single-silanol-terminated (101) surface of α-cristobalite SiO2 with a hydroxyl density of 4.9 nm⁻², etch step (*O)3Si(OH) + HCOOH(g) → (*O)2Si(OCHO)(OH) + *OH (HCOOH breaking the Si-O back bond), cell area 1.63 nm² by rev-vdW-DF2//r2SCAN+rVV10 (remark: r2SCAN+rVV10 missed its lab check on barriers) => activation energy Ea with respect to the adsorbed reactant state 1.59 eV, ETS (relative to separated reactants) 0.80 eV, reverse barrier 0.04 eV, ΔE‡_overall (maximum of Ej − Ei with state j after state i) 1.59 eV
clean Si(001)-2×1, strained by +1.5% in its plane, reaction Si2H6(g) → SiH3* + SiH3* (dissociative adsorption; the two halves go to the two atoms of one dimer) at whichever two nearby dimer atoms give the lowest path (bare Si and bare Si), 2.44 nm² cell by HSE06-D3(BJ)//r2SCAN+rVV10 (remark: r2SCAN+rVV10 missed its lab check on barriers; a lower path may exist) => energy barrier measured from the adsorbed state 0.66 eV, TS energy vs. separated reactants -0.08 eV, reverse barrier 2.68 eV, overall barrier height, largest energy difference between any state and a later, higher one 0.66 eV
β-Si3N4(0001) with 6.0 NH2 and 6.0 NH per nm², reaction N-BCl2* + NH3 → N-BCl(NH2)* + HCl (co-reactant's ligand exchange; following N-H* + BCl3 → N-BCl2* + HCl; the grafted B is bonded to one NH of the surface), 1.50 nm² cell by ωB97M-V//r2SCAN+rVV10 (remark: r2SCAN+rVV10 missed its lab check on barriers) => energy barrier measured from the adsorbed state 0.40 eV, TS energy vs. separated reactants -0.50 eV, reverse activation energy from the adsorbed products 0.66 eV, overall reaction barrier, maximum energy rise from any state to a subsequent state, including product desorption 1.06 eV
a-HfO2 with a surface OH coverage of 6.7 per nm², reaction HexSH → C6H13S* + H* (by S-H scission; HexSH = hexanethiol), surface cell area 1.19 nm² by rev-vdW-DF2//r2SCAN+rVV10 (remark: r2SCAN+rVV10 missed its lab check on barriers; one patch of a glass that a learned potential made; other bonds change too) => reaction barrier from the adsorbed state 0.40 eV, apparent activation energy relative to the separated reactants -0.68 eV